DFT results

With r2SCAN+U, we obtain for the (0 0 1) face of CaCrO7P2 [P-1] (terminated by O over O, from the bulk band edges) an ionization energy of 5.67 eV.
Calculations on interstitial Zn diffusion in alumina (θ-phase, charge state 0) with RPA+ on HSE06's orbitals (remark: this method missed its lab check) yield a migration barrier (along [0 1 0]) of 0.55 eV.
With hybrid DFT (HSE06), we obtain for substitutional Mg on the Ga site adjacent to a Ga monovacancy in zinc blende gallium phosphide (remark: Mg_Ga–v_Ga(0) can rearrange into a lower defect; Mg_Ga–v_Ga can rearrange into a lower defect; another spin is within 0.1 eV) a net spin moment (charge 0) of 2 μB.
Calculations on a random alloy of Ti0.367Zr0.633S3 [P21/m] with hybrid DFT (HSE06) yield a calculated band gap of 1.64 eV.
Calculations on an Er monovacancy in ClErMoO4 [C2/m] with hybrid DFT (HSE06) (remark: 4f levels left out) yield a transition level above valence band (-1/-2) of 2.11 eV, a transition level below conduction band (-1/-2) of 1.64 eV, a transition level above valence band (-2/-3) of 2.29 eV and a transition level below conduction band (-2/-3) of 1.47 eV.
Calculations on the (10-14) surface of calcite CaCO3 [R-3c] (ending in O over CaCO, from the bulk band edges) with hybrid DFT (HSE06) yield an ionization energy of 7.48 eV.
With hybrid DFT (HSE06), we obtain for a random alloy of CuIn0.5Ga0.5Se2 [I-42d] a calculated band gap of 1.02 eV.
With hybrid DFT (HSE06), we obtain for La on Ca's site in CaZr(SO4)3 [R3c] (remark: further charges may be stable) a transition level above valence band (+1/0) of 5.10 eV and a transition level below conduction band (+1/0) of 0.80 eV.